Calculated properties

Calculations on S8SnTa2V (space group Pmm2) with rVV10 yield an E_form of -0.80 eV per atom.
Calculations on InLaZn3 (space group I4mm) with DFT (LDA) yield an E_form of -0.37 eV per atom.